First-principles data

Hf₈Ti₁₅OsO₄₈ (hafnium titanium osmium oxide) (P1) by DFT-r2SCAN (remark: the magnetic order is undecided) -> magnetic moment 0.03 μB per atom
LiBiF₄ (lithium bismuth fluoride) (I4₁/a) by r²SCAN+rVV10 -> magnetic moment 0.00 μB per atom
Zr₆ON₅ (C2/m) by r²SCANh -> magnetic moment 0.00 μB per atom
Si₅₃As (F-43m) by DFT-HSE06 -> magnetic moment 0.00 μB per atom
AcNi2 (P6/mmm) by DFT-r2SCAN -> magnetic moment 0.00 μB per atom
iseite (Mn₂Mo₃O₈) by DFT-HSE06 -> magnetic moment 0.00 μB per atom
magnesium dimolybdate (MgMo₂O₇) (P2₁/c) by r²SCAN+U -> magnetic moment 0.00 μB per atom
RbAlO2 (Fd-3m) by HSE06+D3 -> magnetic moment 0.00 μB per atom
K₃SnSe₃ (potassium tin selenide) (P2₁/c) by DFT-r2SCAN -> magnetic moment 0.00 μB per atom
NiIr₃ intermetallic (I4/mmm) by DFT-r2SCAN -> magnetic moment 0.32 μB per atom
CuCd₂GaTe₄ (copper cadmium gallium telluride) (Pmn2₁) by r²SCAN+rVV10 -> magnetic moment 0.00 μB per atom
Ca₂AsO₃N (Pnma) by DFT-r2SCAN -> magnetic moment 0.00 μB per atom
Rh2GaGe2 (P-3m1) by DFT-r2SCAN -> magnetic moment 0.00 μB per atom
C15 LaMg2 (Fd-3m) by DFT-r2SCAN -> magnetic moment 0.00 μB per atom
BiIn₁₅Te₈Se₁₆ (Cm) by HSEsol -> magnetic moment 0.00 μB per atom
Na₃Ca₂TaO₆ (sodium calcium tantalum oxide) (Fddd) by DFT-HSE06 -> magnetic moment 0.00 μB per atom